## zinc blende Zn0.67Mg0.33O with S on 2.08% of the anion sites, stress-free, one quasi-random Zn32Mg16O47S cell
HSE06 on r2SCAN+rVV10 geometries results
remark: not checked against measurements
energy relative to the wurtzite phase: 32.0 meV per formula unit

## layered hexagonal (held flat) AlN with Mg on 12.5% of the cation sites and Hf on 12.5% of the cation sites, with the dopants confined to every second basal plane, stress-free, Al36Mg6Hf6N48 cell
HSE06 on r2SCAN+rVV10 geometries results
remark: not checked against measurements
energy relative to the wurtzite phase: 136.5 meV per formula unit

## zb-ZnO:Ce with Ce on 2.08% of cation sites and compensating cation vacancies on 2.08%, stress-free, one quasi-random Zn46CeO48 cell
HSE06 on r2SCAN+rVV10 geometries results
remark: not checked against measurements
energy relative to the wurtzite phase: 22.5 meV per formula unit

## rock salt-type GaN:Ca,Ge (25% Ca, 25% Ge, relative to all cations), stress-free, one quasi-random Ga24Ca12Ge12N48 cell
HSE06 on r2SCAN+rVV10 geometries results
remark: the same calculation in r2SCAN+rVV10 missed its lab check
energy relative to the wurtzite phase: 496.0 meV per formula unit

## magnesium-doped zinc blende ZnS, 16.7 at.% on the cation sublattice, stress-free, one quasi-random Zn40Mg8S48 cell
DFT (r2SCAN) results
remark: not checked against measurements
energy relative to the wurtzite phase: -2.1 meV per formula unit

## zb-ZnO:La with La on 12.5% of cation sites and compensating cation vacancies on 6.25%, stress-free, one quasi-random Zn39La6O48 cell
HSE06 on r2SCAN+rVV10 geometries results
remark: not checked against measurements
energy relative to the wurtzite phase: 32.4 meV per formula unit

## sodium and scandium co-doped ZnO, hexagonal BN-like polymorph with planarity enforced, 8.33% and 8.33% of cation sites respectively, stress-free, one quasi-random Zn40Na4Sc4O48 cell
r2SCAN+rVV10 results
remark: not checked against measurements
energy relative to the wurtzite phase: 46.7 meV per formula unit

## zinc and molybdenum co-doped AlN, hexagonal BN-like polymorph with planarity enforced, 25% and 8.33% of cation sites respectively, stress-free, one quasi-random Al32Zn12Mo4N48 cell
DFT (PBEsol) results
remark: not checked against measurements; an electronic state is unsure; a structure has almost no gap, so the k-mesh may be too coarse; a structure wasn't relaxed in its final electronic state
energy relative to the wurtzite phase: 168.7 meV per formula unit